* SrIr2O6 (space group P-31m): DFT (r2SCAN) pressure shift rate of the highest-frequency vibrational mode 5.0 cm-1/GPa, Gruneisen parameter of the highest phonon mode 0.70, lowest Grüneisen parameter among modes from 50 cm-1 upward -0.35, bulk modulus (K) 94 GPa
* monoclinic NiFe2(PO4)2 (space group No. 14): r2SCAN+U pressure shift rate of the highest-frequency vibrational mode 4.1 cm-1/GPa, Gruneisen parameter of the highest phonon mode 0.35, lowest Grüneisen parameter among modes from 50 cm-1 upward 0.1, bulk modulus (K) 97 GPa
* orthorhombic GaAlN2 (space group No. 26): DFT (r2SCAN) pressure shift rate of the highest-frequency vibrational mode 4.4 cm-1/GPa, Gruneisen parameter of the highest phonon mode 1.24, lowest Grüneisen parameter among modes from 50 cm-1 upward -0.28, bulk modulus (K) 204 GPa
* tetragonal SrMnSbF (space group No. 129): DFT (r2SCAN) pressure shift rate of the highest-frequency vibrational mode 7.6 cm-1/GPa, Gruneisen parameter of the highest phonon mode 1.43, lowest Grüneisen parameter among modes from 50 cm-1 upward 0.5, bulk modulus (K) 49 GPa
* rhombohedral La3Pt4 (space group No. 148): DFT (r2SCAN) pressure shift rate of the highest-frequency vibrational mode 2.2 cm-1/GPa, Gruneisen parameter of the highest phonon mode 1.50, lowest Grüneisen parameter among modes from 50 cm-1 upward 1.0, bulk modulus (K) 97 GPa
* orthorhombic Mn3Ni5 (space group No. 65): DFT (r2SCAN) pressure shift rate of the highest-frequency vibrational mode 3.1 cm-1/GPa, Gruneisen parameter of the highest phonon mode 1.81, lowest Grüneisen parameter among modes from 50 cm-1 upward 1.2, bulk modulus (K) 167 GPa
* cubic Tm3PbC (space group No. 221): DFT (r2SCAN) pressure shift rate of the highest-frequency vibrational mode 7.8 cm-1/GPa, Gruneisen parameter of the highest phonon mode 1.68, lowest Grüneisen parameter among modes from 50 cm-1 upward 1.0, bulk modulus (K) 91 GPa
* cubic YbCu4Ag (space group No. 216): DFT (r2SCAN) pressure shift rate of the highest-frequency vibrational mode 5.9 cm-1/GPa, Gruneisen parameter of the highest phonon mode 2.32, lowest Grüneisen parameter among modes from 50 cm-1 upward 0.8, bulk modulus (K) 110 GPa
* triclinic BaCuP2O7 (space group No. 2): DFT (r2SCAN) pressure shift rate of the highest-frequency vibrational mode 3.8 cm-1/GPa, Gruneisen parameter of the highest phonon mode 0.18, lowest Grüneisen parameter among modes from 50 cm-1 upward -1.0, bulk modulus (K) 57 GPa
* orthorhombic lead palladium oxide (PbPdO2) (space group No. 74): DFT (r2SCAN) pressure shift rate of the highest-frequency vibrational mode 6.0 cm-1/GPa, Gruneisen parameter of the highest phonon mode 0.96, lowest Grüneisen parameter among modes from 50 cm-1 upward 0.37, bulk modulus (K) 89 GPa
* antiperovskite Ti3InC (space group No. 221): DFT (r2SCAN) pressure shift rate of the highest-frequency vibrational mode 6.7 cm-1/GPa, Gruneisen parameter of the highest phonon mode 1.65, lowest Grüneisen parameter among modes from 50 cm-1 upward 1.15, bulk modulus (K) 157 GPa
* alpha-molybdenum digermanide: DFT (r2SCAN) pressure shift rate of the highest-frequency vibrational mode 3.0 cm-1/GPa, Gruneisen parameter of the highest phonon mode 1.71, lowest Grüneisen parameter among modes from 50 cm-1 upward 0.9, bulk modulus (K) 171 GPa
* Sc2S3 (space group C2/m): DFT (r2SCAN) pressure shift rate of the highest-frequency vibrational mode 3.8 cm-1/GPa, Gruneisen parameter of the highest phonon mode 0.65, lowest Grüneisen parameter among modes from 50 cm-1 upward 0.54, bulk modulus (K) 61 GPa
* orthorhombic Cu3InO6 (space group No. 65): DFT (r2SCAN) pressure shift rate of the highest-frequency vibrational mode 5.1 cm-1/GPa, Gruneisen parameter of the highest phonon mode 1.42, lowest Grüneisen parameter among modes from 50 cm-1 upward 0.2, bulk modulus (K) 188 GPa
* YbCo2 (space group Fd-3m): DFT (r2SCAN) pressure shift rate of the highest-frequency vibrational mode 6.0 cm-1/GPa, Gruneisen parameter of the highest phonon mode 2.70, lowest Grüneisen parameter among modes from 50 cm-1 upward 0.36, bulk modulus (K) 117 GPa
* G-phase Mg6Ni16Si7: DFT (r2SCAN) pressure shift rate of the highest-frequency vibrational mode 4.9 cm-1/GPa, Gruneisen parameter of the highest phonon mode 1.87, lowest Grüneisen parameter among modes from 50 cm-1 upward 0.9, bulk modulus (K) 165 GPa
* MgGaCrS4 (space group Imma): DFT (r2SCAN) pressure shift rate of the highest-frequency vibrational mode 6.1 cm-1/GPa, Gruneisen parameter of the highest phonon mode 1.32, lowest Grüneisen parameter among modes from 50 cm-1 upward -0.5, bulk modulus (K) 85 GPa
* Sc3SbTe2 (space group Immm): r2SCAN+rVV10 pressure shift rate of the highest-frequency vibrational mode 5.0 cm-1/GPa, Gruneisen parameter of the highest phonon mode 1.52, lowest Grüneisen parameter among modes from 50 cm-1 upward -1.0, bulk modulus (K) 69 GPa
* cubic Ga8As7P (space group No. 216): DFT (r2SCAN) pressure shift rate of the highest-frequency vibrational mode 6.5 cm-1/GPa, Gruneisen parameter of the highest phonon mode 1.43, lowest Grüneisen parameter among modes from 50 cm-1 upward -1.0, bulk modulus (K) 74 GPa
* orthorhombic LaCuO3 (space group No. 40): DFT (r2SCAN) pressure shift rate of the highest-frequency vibrational mode 5.3 cm-1/GPa, Gruneisen parameter of the highest phonon mode 0.98, lowest Grüneisen parameter among modes from 50 cm-1 upward 0.65, bulk modulus (K) 123 GPa
* trigonal Cu2ScCrO4 (space group No. 164): r2SCAN+U pressure shift rate of the highest-frequency vibrational mode 5.5 cm-1/GPa, Gruneisen parameter of the highest phonon mode 1.14, lowest Grüneisen parameter among modes from 50 cm-1 upward -3.1, bulk modulus (K) 153 GPa
* tetragonal Ga2GeSe (space group No. 122): DFT (r2SCAN) pressure shift rate of the highest-frequency vibrational mode 5.2 cm-1/GPa, Gruneisen parameter of the highest phonon mode 1.04, lowest Grüneisen parameter among modes from 50 cm-1 upward -0.9, bulk modulus (K) 60 GPa
* cubic V3Te (space group No. 223): DFT (r2SCAN) pressure shift rate of the highest-frequency vibrational mode 3.5 cm-1/GPa, Gruneisen parameter of the highest phonon mode 2.28, lowest Grüneisen parameter among modes from 50 cm-1 upward 1.5, bulk modulus (K) 190 GPa
* rhombohedral Fe3AlC (space group No. 166): DFT (r2SCAN) pressure shift rate of the highest-frequency vibrational mode 4.3 cm-1/GPa, Gruneisen parameter of the highest phonon mode 0.98, lowest Grüneisen parameter among modes from 50 cm-1 upward 0.63, bulk modulus (K) 159 GPa
* hexagonal Y3NiAlS7 (space group No. 173): DFT (r2SCAN) pressure shift rate of the highest-frequency vibrational mode 6.7 cm-1/GPa, Gruneisen parameter of the highest phonon mode 0.93, lowest Grüneisen parameter among modes from 50 cm-1 upward -1.1, bulk modulus (K) 67 GPa
* orthorhombic CrWO4 (space group No. 65): r2SCAN+U pressure shift rate of the highest-frequency vibrational mode 4.7 cm-1/GPa, Gruneisen parameter of the highest phonon mode 1.38, lowest Grüneisen parameter among modes from 50 cm-1 upward -3.6, bulk modulus (K) 242 GPa
* monoclinic Ba2Y2O5 (space group No. 12): DFT (r2SCAN) pressure shift rate of the highest-frequency vibrational mode 6.1 cm-1/GPa, Gruneisen parameter of the highest phonon mode 1.26, lowest Grüneisen parameter among modes from 50 cm-1 upward 0.45, bulk modulus (K) 106 GPa
* CaFe2O4-type strontium yttrium oxide: DFT (r2SCAN) pressure shift rate of the highest-frequency vibrational mode 4.7 cm-1/GPa, Gruneisen parameter of the highest phonon mode 0.90, lowest Grüneisen parameter among modes from 50 cm-1 upward -0.6, bulk modulus (K) 118 GPa
* TcBe22 (space group Fd-3m): DFT (r2SCAN) pressure shift rate of the highest-frequency vibrational mode 7.5 cm-1/GPa, Gruneisen parameter of the highest phonon mode 1.11, lowest Grüneisen parameter among modes from 50 cm-1 upward -0.04, bulk modulus (K) 137 GPa
* tetragonal Ag2HgSiSe4 (space group No. 121): r2SCAN+rVV10 pressure shift rate of the highest-frequency vibrational mode 7.9 cm-1/GPa, Gruneisen parameter of the highest phonon mode 1.11, lowest Grüneisen parameter among modes from 50 cm-1 upward 0.3, bulk modulus (K) 58 GPa
* tetragonal Ga2SiSe (space group No. 122): DFT (r2SCAN) pressure shift rate of the highest-frequency vibrational mode 6.3 cm-1/GPa, Gruneisen parameter of the highest phonon mode 0.98, lowest Grüneisen parameter among modes from 50 cm-1 upward -0.8, bulk modulus (K) 64 GPa
* tetragonal Ca2Ge7O16 (space group No. 117): DFT (r2SCAN) pressure shift rate of the highest-frequency vibrational mode 2.8 cm-1/GPa, Gruneisen parameter of the highest phonon mode 0.39, lowest Grüneisen parameter among modes from 50 cm-1 upward -1.9, bulk modulus (K) 124 GPa